Calculated properties

LDA gives 4L-MoS2 in the AbA-BcB-CbC-BcB configuration (atomic planes listed from the bottom, A/B/C for anions and a/b/c for cations) (remark: not checked against measurements) a spacing between the facing atomic planes of layers 1 and 2 (from the bottom) of 2.893 Å, a spacing between the facing atomic planes of layers 2 and 3 (from the bottom) of 2.928 Å and a spacing between the facing atomic planes of layers 3 and 4 (from the bottom) of 2.925 Å.